Computed values

Formula & Symmetry & System & Method & Remark & Result \\
\hline
Ti$_6$CN$_5$ & P2/m & +1.6% biaxial strain in the (001) plane & GFN1-xTB (tight binding) & - & energy relative to the unstrained cell 6.614 meV/atom; mean in-plane stress, positive in tension 6.168 GPa \\
Pt$_{10}$Zn$_3$Sn$_3$ & Amm2 & -2.4% biaxial strain in the (100) plane & GGA-PBEsol & - & energy relative to the unstrained cell 13.88 meV/atom; mean in-plane stress, positive in tension -6.157 GPa \\
tetragonal BaTiO$_3$ & P4mm & -2.4% biaxial strain in the (110) plane & r²SCAN & - & energy relative to the unstrained cell 13.89 meV/atom; mean in-plane stress, positive in tension -7.458 GPa \\
CdMg$_4$O$_5$ & I$\bar{4}$m2 & -1.6% biaxial strain in the (001) plane & PET-OMat-S (machine-learned potential) & - & energy relative to the unstrained cell 2.188 meV/atom; mean in-plane stress, positive in tension -1.747 GPa \\
MgZnSi$_2$O$_6$ & R3 & +1% biaxial strain in the (10-10) plane & rigid-ion Morse (force field) & - & energy relative to the unstrained cell 1.988 meV/atom; mean in-plane stress, positive in tension 3.320 GPa \\
HfZr2TiO8 & Pm & +3.6% uniaxial strain along [100], other dimensions held & PET-MAD-S 1.6 (machine-learned potential) & - & energy relative to the unstrained cell 9.639 meV/atom; uniaxial stress, positive in tension 4.814 GPa \\
MgBeZn$_2$S$_4$ & R3m & +2.4% uniaxial strain along [1-100], other dimensions held & PET-MAD-S 1.6 (machine-learned potential) & - & energy relative to the unstrained cell 3.858 meV/atom; uniaxial stress, positive in tension 2.675 GPa \\
In2GaAlSe6 & R3 & -1.5% uniaxial strain along [11-20], other dimensions held & PET-MAD-S 1.6 (machine-learned potential) & - & energy relative to the unstrained cell 1.919 meV/atom; uniaxial stress, positive in tension -1.781 GPa \\
BaSiO$_3$ & Amm2 & +2% biaxial strain in the (001) plane & rigid-ion Morse (force field) & - & energy relative to the unstrained cell 8.091 meV/atom; mean in-plane stress, positive in tension 4.676 GPa \\
Pt$_3$Ni$_3$Al$_2$ & Pmmm & +0.8% biaxial strain in the (001) plane & EAM (force field) & - & energy relative to the unstrained cell 0.789 meV/atom; mean in-plane stress, positive in tension 1.160 GPa \\
Pt2GeSi & Pmc21 & +1.5% uniaxial strain along [010] & MACE-MPA-0 (machine-learned potential) & - & energy relative to the unstrained cell 1.567 meV/atom; uniaxial stress, positive in tension 2.110 GPa \\
RbLiTa$_2$O$_6$ & Pmm2 & -1% uniaxial strain along [100] & optB88-vdW & - & energy relative to the unstrained cell 1.346 meV/atom; uniaxial stress, positive in tension -3.212 GPa \\
Fe$_9$PtPd$_2$ & P4/mmm & +1% biaxial strain in the (001) plane, other dimensions held & EAM (force field) & - & energy relative to the unstrained cell 2.313 meV/atom; mean in-plane stress, positive in tension 2.921 GPa \\
Li$_2$CoRhO$_4$ & C2/m & -1.5% biaxial strain in the (100) plane, other dimensions held & PET-OMat-S (machine-learned potential) & - & energy relative to the unstrained cell 4.800 meV/atom; mean in-plane stress, positive in tension -6.006 GPa \\
Sc3In2Ga3 & P-6m2 & -1% uniaxial strain along [0001] & CHGNet 0.3.0 (machine-learned potential) & - & energy relative to the unstrained cell 0.394 meV/atom; uniaxial stress, positive in tension -0.582 GPa \\
MnPtGa & P6$_3$/mmc & -1% uniaxial strain along [1-100] & PET-OMat-S (machine-learned potential) & - & energy relative to the unstrained cell 0.658 meV/atom; uniaxial stress, positive in tension -1.384 GPa \\
MgB2TiO6 & R-3 & +1.6% biaxial strain in the (11-20) plane & SevenNet-0 (machine-learned potential) & - & energy relative to the unstrained cell 3.580 meV/atom; mean in-plane stress, positive in tension 3.716 GPa \\
Fe$_6$CoNi & Amm2 & +1% biaxial strain in the (001) plane, other dimensions held & GGA-PBEsol & doubtful & energy relative to the unstrained cell 2.659 meV/atom \\
rock-salt ZrN & Fm$\bar{3}$m & -0.75% uniaxial strain along [001] & MACE-MPA-0 (machine-learned potential) & - & energy relative to the unstrained cell 0.941 meV/atom; uniaxial stress, positive in tension -3.307 GPa \\
Sb8Te9 & R-3m & -2% uniaxial strain along [11-20] & PBE+D3(BJ) & - & energy relative to the unstrained cell 1.983 meV/atom; uniaxial stress, positive in tension -1.029 GPa \\
Mg$_2$Zn$_2$S$_3$Se & P3m1 & +2.4% biaxial strain in the (10-10) plane, other dimensions held & MACE-MPA-0 (machine-learned potential) & - & energy relative to the unstrained cell 10.22 meV/atom; mean in-plane stress, positive in tension 2.847 GPa \\
ScSi$_2$TaO$_8$ & I$\bar{4}$m2 & +0.75% biaxial strain in the (110) plane & GGA-PBEsol & - & energy relative to the unstrained cell 1.290 meV/atom; mean in-plane stress, positive in tension 2.666 GPa \\
Ba$_2$Fe$_2$OS$_2$F$_2$ & I4/mmm & -2.4% uniaxial strain along [001] & PET-OMat-S (machine-learned potential) & - & energy relative to the unstrained cell 2.289 meV/atom; uniaxial stress, positive in tension -1.642 GPa \\
Ge$_2$SeTe & Cm & +2% biaxial strain in the (010) plane, other dimensions held & SevenNet-l3i5 (machine-learned potential) & - & energy relative to the unstrained cell 4.120 meV/atom; mean in-plane stress, positive in tension 1.188 GPa \\
InGaAl2O6 & R3 & -2% axial strain in the [0001] direction & r²SCAN & - & energy relative to the unstrained cell 3.820 meV/atom; uniaxial stress, positive in tension -6.253 GPa \\
TiSiO$_4$ & C2 & +4.5% uniaxial strain along [001], other dimensions held & r²SCAN & - & energy relative to the unstrained cell 7.994 meV/atom; uniaxial stress, positive in tension 3.411 GPa \\
Bi$_4$Sb$_2$Te$_9$ & C2/m & +3% biaxial strain in the (001) plane & PET-OMat-S+D3(BJ) (machine-learned potential) & - & energy relative to the unstrained cell 9.111 meV/atom; mean in-plane stress, positive in tension 1.402 GPa \\
Sr$_2$HfZrO$_6$ & P4/mbm & +2.4% biaxial strain in the (001) plane, other dimensions held & GGA-PBE & - & energy relative to the unstrained cell 15.17 meV/atom; mean in-plane stress, positive in tension 7.125 GPa \\
CrTi$_2$HfN$_4$ & P2/m & +0.8% biaxial strain in the (001) plane & PET-OMat-S (machine-learned potential) & - & energy relative to the unstrained cell 1.630 meV/atom; mean in-plane stress, positive in tension 3.246 GPa \\
InB2P3 & R3 & -1% biaxial strain in the (11-20) plane & MACE-MPA-0+D3(BJ) (machine-learned potential) & - & energy relative to the unstrained cell 1.682 meV/atom; mean in-plane stress, positive in tension -1.741 GPa \\
Pt$_5$Ni$_3$ & Cmm2 & -1% biaxial strain in the (100) plane & MACE-MPA-0 (machine-learned potential) & - & energy relative to the unstrained cell 3.014 meV/atom; mean in-plane stress, positive in tension -3.406 GPa \\
TiNbCN & Cm & -0.75% biaxial strain in the (001) plane & PET-MAD-S 1.6 (machine-learned potential) & - & energy relative to the unstrained cell 1.717 meV/atom; mean in-plane stress, positive in tension -3.505 GPa \\